First-principles data

- Au<sub>12</sub>AgIn<sub>3</sub> (Amm2, #38), neutral Au on the In site (AuIn) (site 2 of 2), supercell size: 32 atoms: DFT (PBEsol) density of states within about 0.4 eV of the Fermi level 0.301 states/eV per atom
- Y<sub>8</sub>SiSe<sub>3</sub>S<sub>4</sub> (R-3m, #166), neutral S-site vacancy (VS) (site 1 of 2), supercell size: 32 atoms: r2SCAN meta-GGA density of states within about 0.4 eV of the Fermi level 0.381 states/eV per atom
- TaNbWSi<sub>6</sub> (Fmm2, #42), neutral Si-site vacancy (VSi) (next to 3 Nb, 5 Si, 1 Ta and 1 W), supercell size: 27 atoms: HSE06 hybrid DFT density of states within about 0.4 eV of the Fermi level 0.307 states/eV per atom
- SrNiCuGa (R3m, #160): r2SCAN meta-GGA density of states within about 0.4 eV of the Fermi level 0.510 states/eV per atom
- TaNb7N5 (Amm2), neutral Nb vacancy (site 2 of 4), 26-atom cell: r2SCAN meta-GGA density of states within about 0.4 eV of the Fermi level 0.458 states/eV per atom
- Hf<sub>3</sub>Pd<sub>4</sub>Ge<sub>2</sub>Si<sub>2</sub> (C2/m, #12): r2SCAN+SOC density of states within about 0.4 eV of the Fermi level 0.297 states/eV per atom
- Sr<sub>2</sub>Zn<sub>4</sub>AlSn<sub>3</sub> (P-4m2, #115), La dopant on a Sr site (LaSr), substitution level 1/8: DFT (PBEsol) (remark: doubtful) density of states within about 0.4 eV of the Fermi level 0.240 states/eV per atom
- WMoGeSi<sub>3</sub> (Cmcm, #63), Ga dopant on a Ge site (GaGe), 25% Ga-doped: OFR2 density of states within about 0.4 eV of the Fermi level 0.216 states/eV per atom
- Sc<sub>3</sub>Ti<sub>3</sub>FeBi<sub>2</sub> (P-62m, #189): MS0 density of states within about 0.4 eV of the Fermi level 0.771 states/eV per atom, spin polarisation near the Fermi level 6.86 %, largest spin moment on one atom 1.981 μB
- PdTl<sub>2</sub> (I4/mcm, #140), Cd dopant on a Pd site (CdPd), substitution level 1/8: HSE06 hybrid DFT density of states within about 0.4 eV of the Fermi level 0.369 states/eV per atom
- Mg<sub>2</sub>CrFeAl<sub>2</sub>O<sub>8</sub> (Imm2, #44): optPBE-vdW (remark: not the ground state) density of states within about 0.4 eV of the Fermi level 0.363 states/eV per atom, spin polarisation near the Fermi level -5.97 %, largest spin moment on one atom 3.820 μB
- Sr3CaAg4 (P4/mmm), Cd substituting for Ag, 1 in 16: DFT (PBEsol) density of states within about 0.4 eV of the Fermi level 0.694 states/eV per atom